First-principles data

* Fe6Ge2P [P-62m], neutral Fe vacancy (13-fold site), 27-atom cell, from the pure elements: PET-OMat-S (machine-learned potential) E_form 0.58 eV
* Ni3Cu3Al2 [R3m], neutral point defect Vac_{Al} (8-fold site), 32-atom cell, from the pure elements: SevenNet-l3i5 (machine-learned potential) E_form 2.07 eV
* K2Li2PbO4 [C2/m], neutral point defect Li_{i}, 27-atom cell, from the pure elements: r2SCAN E_form -0.37 eV
* HfPt3Se6Te2 [P3m1], neutral Pt vacancy (site 3 of 3), 36-atom cell, from the pure elements: rVV10 E_form 2.32 eV
* CuZnF5 [C2/c], neutral F vacancy (site 1 of 3), 28-atom cell, from the pure elements: r2SCAN (remark: not the ground state) E_form 1.98 eV
* Cd5ZnSTe5 [Pmm2], neutral S interstitial, 24-atom cell, from the pure elements: r2SCAN E_form 0.91 eV
* Sn3Si13 [Cm], neutral point defect Vac_{Si} (site 12 of 13), 48-atom cell, Si-rich: PET-MAD-S 1.6 (machine-learned potential) (remark: doubtful: a label or description may not fit the structure that was computed) E_form 1.35 eV
* Ba3Sr3Ca8 [P-1], neutral point defect Vac_{Sr} (next to 4 Ba, 6 Ca and 2 Sr), 28-atom cell, from the pure elements: LDA (remark: doubtful: it includes the strain energy of another functional's geometry) E_form 1.49 eV
* TiNb2Sb [P4_2/mmc], neutral point defect Ti_{Nb}, 32-atom cell, from the pure elements: optB88-vdW (remark: doubtful: it includes the strain energy of another functional's geometry) E_form -0.23 eV
* PtSTe [C2/m], neutral point defect S_{Te}, 36-atom cell, from the pure elements: PET-OMat-S (machine-learned potential) (remark: doubtful: it includes the strain energy of another functional's geometry) E_form 0.08 eV
* In2STe2 [Cm], neutral point defect Vac_{S}, 35-atom cell, from the pure elements: PBEsol E_form 1.12 eV
* CaMo6Te6 [P-6], neutral point defect Ca_{Mo} (site 1 of 2), 26-atom cell, from the pure elements: PBEsol E_form 0.57 eV
* Ti3Ru8Al5 [I4mm], neutral point defect Vac_{Al} (site 5 of 5), 32-atom cell, from the pure elements: PBEsol E_form 4.51 eV
* Zr4TiC5 [R-3m], neutral point defect Ti_{Zr} (site 1 of 2), 30-atom cell, from the pure elements: r2SCAN E_form 0.47 eV
* TiVInC [P6_3mc], neutral point defect Va_{In}, 32-atom cell, from the pure elements: SevenNet-0 (machine-learned potential) E_form 1.18 eV
* BaVSnF6 [P1], neutral point defect Ba_{i}, 27-atom cell, from the pure elements: r2SCAN (remark: doubtful: it includes the strain energy of another functional's geometry) E_form -0.13 eV
* TaNbMo2P4 [P3m1], neutral point defect Nb_{i}, 48-atom cell, from the pure elements: vdW-DF2 (remark: doubtful: it includes the strain energy of another functional's geometry) E_form 8.32 eV
* Cs2LuAgCl6 [Fm-3m], neutral point defect Vac_{Lu}, 40-atom cell, from the pure elements: r2SCAN E_form 10.30 eV
* Ca2AgCu3Sn4 [P-4m2], neutral point defect Cu_{Sn} (site 1 of 3), 30-atom cell, from the pure elements: rev-vdW-DF2 (remark: doubtful: it includes the strain energy of another functional's geometry) E_form 0.20 eV
* Hf3TaSe8 [P-3m1], neutral point defect Vac_{Hf} (site 2 of 2), 36-atom cell, from the pure elements: LDA (remark: doubtful: it includes the strain energy of another functional's geometry) E_form 7.39 eV
* ZrPtIn5 [P4/mmm], neutral point defect In_{i}, 28-atom cell, from the pure elements: PET-OMat-S (machine-learned potential) E_form 2.22 eV
* Ta2PdAl3 [P6_3/mmc], neutral point defect Pd_{Al}, 36-atom cell, from the pure elements: r2SCAN E_form 0.57 eV
* Pd2Ag7 [P-62m], neutral Ag vacancy (13-fold site), 27-atom cell, Ag-rich: mBEEF (remark: doubtful: it includes the strain energy of another functional's geometry) E_form 1.00 eV
* Zr2Cu2Si2AsP [P4mm], neutral point defect Cu_{i}, 32-atom cell, from the pure elements: LDA (remark: doubtful: it includes the strain energy of another functional's geometry) E_form 0.91 eV